First-principles data

| Formula | Symmetry | System | Functional | Result |
|---|---|---|---|---|
| KCrS2 | P-3m1 | (11-20) surface, 7.2 Å film | DFT-r2SCAN | mean distance to the nearest neighbour 2.503 Å; distance between the film's outermost nuclei 6.522 Å; shortest distance between two atoms 2.268 Å |
| Co3Pt2Ni4 | C2/m | (100) surface, 11.4 Å film | DFT-PBEsol | mean distance to the nearest neighbour 2.440 Å; distance between the film's outermost nuclei 10.08 Å; shortest distance between two atoms 2.287 Å |
| PrZnSbO | P4/nmm | (101) surface, 7.5 Å film | DFT-PBEsol | mean distance to the nearest neighbour 2.434 Å; distance between the film's outermost nuclei 7.431 Å; shortest distance between two atoms 2.204 Å |
| YIr3 | C2/m, no. 12 | (100) slab, thickness t = 12.9 Å | DFT-r2SCAN | mean distance to the nearest neighbour 2.664 Å; distance between the film's outermost nuclei 11.58 Å; shortest distance between two atoms 2.473 Å |
| Fe2PtPd | P4/mmm, no. 123 | (110) slab, thickness t = 3.8 Å | DFT-PBEsol | mean distance to the nearest neighbour 2.522 Å; distance between the film's outermost nuclei 1.892 Å; shortest distance between two atoms 2.448 Å |
| Rh3Cu | P-6m2, no. 187 | (11-20) slab, thickness t = 4.0 Å | DFT-r2SCAN | mean distance to the nearest neighbour 2.471 Å; distance between the film's outermost nuclei 2.452 Å; shortest distance between two atoms 2.393 Å |
| Zn2NBr | Pna2_1, no. 33 | (100) slab, thickness t = 6.2 Å | DFT-PBEsol | mean distance to the nearest neighbour 1.969 Å; distance between the film's outermost nuclei 4.170 Å; shortest distance between two atoms 1.798 Å |
| Hf5S8Se2 | C2/m | sheet, 1 layer | r²SCAN+D3(BJ) | mean distance to the nearest neighbour 2.555 Å; height between the outermost atoms 3.374 Å; lattice constant a 3.668 Å; lattice constant b 31.66 Å |
| GaN (gallium nitride) | - | (110) surface slab, about 8 Å thick, with indium in place of the outermost gallium | DFT-PBEsol | mean distance to the nearest neighbour 2.082 Å; height between the outermost atoms 6.350 Å; distance from a replaced site to the nearest atom of the rest of the film 2.126 Å |
| NbCoSi | P4/nmm, no. 129 | (001) slab, thickness t = 18.5 Å | DFT-r2SCAN | mean distance to the nearest neighbour 2.413 Å; distance between the film's outermost nuclei 16.19 Å; shortest distance between two atoms 2.286 Å |
| In3Cu2Co2Sb3 | P3m1 | (11-20) surface, 8.3 Å film | DFT-PBEsol | mean distance to the nearest neighbour 2.528 Å; distance between the film's outermost nuclei 6.876 Å; shortest distance between two atoms 2.433 Å |
| Zr2TiNbN4 | P-6m2, no. 187 | (11-20) slab, thickness t = 4.6 Å | DFT-r2SCAN | mean distance to the nearest neighbour 2.027 Å; distance between the film's outermost nuclei 3.015 Å; shortest distance between two atoms 1.913 Å |
| MnPt6Ni5 | P2/m, no. 10 | (001) slab, thickness t = 19.4 Å | DFT-PBEsol | mean distance to the nearest neighbour 2.594 Å; distance between the film's outermost nuclei 17.21 Å; shortest distance between two atoms 2.568 Å |
| PdZrMoSe6 | Cm, no. 8 | 2D slab, 1-layer-thick film | r²SCAN+D3(BJ) | mean distance to the nearest neighbour 2.525 Å; height between the outermost atoms 3.922 Å; lattice constant a 3.392 Å; lattice constant b 18.97 Å |
| Ba4SbBiO | I4mm, no. 107 | (100) slab, thickness t = 13.0 Å | DFT-r2SCAN | mean distance to the nearest neighbour 2.981 Å; distance between the film's outermost nuclei 11.06 Å; shortest distance between two atoms 2.573 Å |
| Cs3Bi2Cl9 | P321 | (0001) surface, 9.4 Å film | DFT-PBEsol | mean distance to the nearest neighbour 2.862 Å; distance between the film's outermost nuclei 6.211 Å; shortest distance between two atoms 2.574 Å |
| TlCdSbBr6 | P312, no. 149 | (11-20) slab, thickness t = 7.1 Å | DFT-HSE06 | mean distance to the nearest neighbour 2.643 Å; distance between the film's outermost nuclei 6.495 Å; shortest distance between two atoms 2.538 Å |
| Zr2Ni7 | C2/m | (001) surface, 6.0 Å film | DFT-r2SCAN | mean distance to the nearest neighbour 2.457 Å; distance between the film's outermost nuclei 4.023 Å; shortest distance between two atoms 2.324 Å |
| Fe2RhAu | - | (100) surface slab, film thickness ca. 8 Å, Miller indices {110} in the underlying tetragonal lattice, Ag substitution at the outermost Au positions | DFT-PBEsol | mean distance to the nearest neighbour 2.559 Å; height between the outermost atoms 6.121 Å; distance from a replaced site to the nearest atom of the rest of the film 2.718 Å |
| YCuO3 | Pbcm, no. 57 | (010) slab, thickness t = 6.1 Å | DFT-HSE06 | mean distance to the nearest neighbour 1.905 Å; distance between the film's outermost nuclei 4.227 Å; shortest distance between two atoms 1.783 Å |
| ZnBr2 (zinc bromide) | I-42d, no. 122 | (110) slab, thickness t = 6.1 Å | DFT-r2SCAN | mean distance to the nearest neighbour 2.325 Å; distance between the film's outermost nuclei 4.541 Å; shortest distance between two atoms 2.247 Å |
| Cs2NaTiCl6 | - | (110) surface slab, about 11 Å thick, with iodine in place of the outermost chlorine | DFT-PBEsol | mean distance to the nearest neighbour 2.713 Å; height between the outermost atoms 11.42 Å; distance from a replaced site to the nearest atom of the rest of the film 2.679 Å |
| IrPd8 | I4/mmm, no. 139 | (001) slab, thickness t = 3.9 Å | DFT-r2SCAN | mean distance to the nearest neighbour 2.586 Å; distance between the film's outermost nuclei 2.369 Å; shortest distance between two atoms 2.574 Å |
| L10 VIr | P4/mmm | (101) surface, 13.1 Å film | DFT-r2SCAN | mean distance to the nearest neighbour 2.552 Å; distance between the film's outermost nuclei 11.11 Å; shortest distance between two atoms 2.528 Å |
| MgAg2Cu | I-4m2, no. 119 | (100) slab, thickness t = 9.8 Å | DFT-r2SCAN | mean distance to the nearest neighbour 2.735 Å; distance between the film's outermost nuclei 8.146 Å; shortest distance between two atoms 2.681 Å |
| Nb3VN4 | P3m1, no. 156 | (11-20) slab, thickness t = 4.7 Å | DFT-r2SCAN | mean distance to the nearest neighbour 1.947 Å; distance between the film's outermost nuclei 3.372 Å; shortest distance between two atoms 1.845 Å |
| SrLaTeSe | R3m, no. 160 | (11-20) slab, thickness t = 4.4 Å | DFT-r2SCAN | mean distance to the nearest neighbour 2.951 Å; distance between the film's outermost nuclei 2.904 Å; shortest distance between two atoms 2.865 Å |
| Ti4MoNi | P4/mmm, no. 123 | (110) slab, thickness t = 6.6 Å | DFT-r2SCAN | mean distance to the nearest neighbour 2.558 Å; distance between the film's outermost nuclei 4.474 Å; shortest distance between two atoms 2.457 Å |
| PuPt | Cmcm, no. 63 | (001) slab, thickness t = 4.2 Å | DFT-PBEsol | mean distance to the nearest neighbour 2.774 Å; distance between the film's outermost nuclei 2.106 Å; shortest distance between two atoms 2.774 Å |
| GaAl4P2Sb3 | Cm, no. 8 | (010) slab, thickness t = 6.2 Å | DFT-HSE06 | mean distance to the nearest neighbour 2.464 Å; distance between the film's outermost nuclei 4.897 Å; shortest distance between two atoms 2.319 Å |
| lanthanum ytterbium oxide perovskite | - | (100) slab, thickness t = 9.0 Å | DFT-r2SCAN | mean distance to the nearest neighbour 2.208 Å; distance between the film's outermost nuclei 7.633 Å; shortest distance between two atoms 2.113 Å |
| In2SbBi | I-42d, no. 122 | (110) slab, thickness t = 4.7 Å | DFT-r2SCAN | mean distance to the nearest neighbour 2.830 Å; distance between the film's outermost nuclei 3.175 Å; shortest distance between two atoms 2.799 Å |